DFT results

Ga4 Mn5 Zn1 in P4/mmm, +0.8% biaxial strain in the (001) plane | DFT (r2SCAN) | density of states within about 0.2 eV of the Fermi level: 0.485 states/eV per atom | spin polarisation near the Fermi level: -37.80 % | largest spin moment on one atom: 3.076 μB
Ni1 Si4 Ta2 Ti1 in Pmm2, at 3 GPa | SCAN+rVV10 | density of states within about 0.2 eV of the Fermi level: 0.625 states/eV per atom
TiTa2VS8 in P2/m | HSE03 | largest spin moment on one atom: 1.720 μB
hexagonal NbB2, +3.6% biaxial strain in the (10-10) plane | hybrid DFT (HSE06) | calculated band gap: 0.00 eV; vs experiment: unstrained NbB2 (AlB2 type, P6/mmm): band gap = 0 eV (a metal, no gap)